Formula, Space group, Case, Method, Remark, E_surf [J m-2]
GaCa2Sb, Amm2, "(010) facet, 6.9 Å slab", PET-OMAD-S (machine-learned potential), -, 0.75
Ge6SiC, P3m1, "(11-20) facet, 5.7 Å slab", PET-OMAD-S (machine-learned potential), -, 0.79
MgLi2, Cmcm, "(100) facet, 9.8 Å slab", PBEsol, doubtful: it includes the strain energy of another functional's geometry, 0.63
ordered In0.5Ga0.5N, P3m1, "(11-20) facet, 8.4 Å slab", PET-OMat-S+D3(BJ) (machine-learned potential), -, 1.56